First-principles data

crystal & symmetry & functional & result \\
\hline
monoclinic Pd$_{5}$Cu & C2/m & DFT (r2SCAN) & Curie temperature (Tc) 181 K \\
orthorhombic Y$_{4}$CoGa$_{3}$ & Pmm2 & DFT (r2SCAN) & Curie temperature (Tc) 284 K \\
rhombohedral SrRh(BO$_{3}$)$_{2}$ & R-3 & DFT (r2SCAN) & Curie temperature (Tc) 75 K; T$_{ord}$ (mean field) 111 K; Curie-Weiss temperature θ$_{CW}$ 111 K; width of the magnon spectrum 86 meV; spin-wave stiffness 172 meV Å²; exchange stiffness 0.61 pJ/m \\
Nb14WFe & P4/mmm & DFT (r2SCAN) & Curie temperature (Tc) 253 K; T$_{ord}$ (mean field) 314 K; Curie-Weiss temperature θ$_{CW}$ 314 K; width of the magnon spectrum 139 meV \\